Simulation summary

aqueous-phase reaction of F⁻ with SiH₂(OH)-SiH₂OH (Si cluster model) that breaks the Si-Si bond, 3 additional explicit water molecules, 1 M etchant, associative mechanism; ωB97M-V/C-PCM//B3LYP-D4 (remark: this method missed its lab check); G_rel of the reactant complex (RC) at 25 °C, with the infinitely separated reactants set to zero 6.7 kJ/mol; first transition-state free energy referenced to the reactants at infinite separation (silicon–fluorine bond formation, 25 °C) 28.0 kJ/mol; Gibbs energy change from the separated reactants to the first intermediate (adduct) at 25 °C 16.0 kJ/mol; free energy of the Si–Si cleavage transition state TS2 at 25 °C relative to the reactants at infinite separation 52.1 kJ/mol; ΔG(IM2) relative to isolated reactants (bond cleaved, new group on central atom, T = 25 °C) 42.5 kJ/mol; ΔG of the product complex vs. separated reactants (25 °C) -104.4 kJ/mol
Ge–H bond oxidation in Ge(GeH₃)₃-H (germanium cluster model) by aqueous peracetic acid (PAA), 3 additional explicit water molecules, 1 M etchant, single-step oxidation; LC-ωPBE-D3(BJ)/SMD//B3LYP-D4 (remark: this method missed its lab check); G_rel of the reactant complex (RC) at 25 °C, with the infinitely separated reactants set to zero 15.5 kJ/mol; ΔG(separated reactants → TS, 25 °C) for concerted formation of Ge–O and H–O and cleavage of Ge–H and O–O 135.0 kJ/mol; ΔG of the product complex vs. separated reactants (25 °C) -343.4 kJ/mol
the aqueous cleavage of the Ga-P bond of GaCl2(H2O)-PH2 (a cluster model of GaP) by acid hydrolysis with H3O⁺, 3 further explicit waters, etchant at 1 mol/L, hydrolysis; ωB97M-V/SMD//B3LYP-D4 (remark: this method missed its lab check; includes the metal's uptake of water; the metal may hold too few waters); G_rel of the reactant complex (RC) at 25 °C, with the infinitely separated reactants set to zero 24.8 kJ/mol; Gibbs free energy change from the isolated reactants to the first transition state, which involves hydrogen transfer, at 25 °C 62.8 kJ/mol; ΔG of INT relative to isolated reactants at 25 °C (bond uncleaved, no new non-water ligand on the metal) 14.3 kJ/mol; ΔG_TS2 relative to the free reactants (Ga-P breaking, T = 25 °C) 16.2 kJ/mol; ΔG of the product complex vs. separated reactants (25 °C) 7.1 kJ/mol
breaking of the Ge-O bond in a cluster model of GeO₂, GeCl₂(OH)-OGeH₃, on reaction with HF₂⁻ in the aqueous phase, 3 additional explicit water molecules, 1 M etchant, associative mechanism; ωB97M-V/SMD//B3LYP-D4 (remark: this method missed its lab check); G_rel of the reactant complex (RC) at 25 °C, with the infinitely separated reactants set to zero 18.0 kJ/mol; first transition-state free energy referenced to the reactants at infinite separation (germanium–fluorine bond formation, 25 °C) 32.9 kJ/mol; Gibbs energy change from the separated reactants to the first intermediate (adduct) at 25 °C -3.6 kJ/mol; G_rel of TS2 (Ge–F forming, 3 × H transfer, 25 °C, zero at isolated reactants) 23.2 kJ/mol; ΔG(separated reactants → adduct Int2) at 25 °C -18.0 kJ/mol; Gibbs free energy of TS3 (Ge-O bond cleavage) relative to the separated reactants at 25 °C 11.4 kJ/mol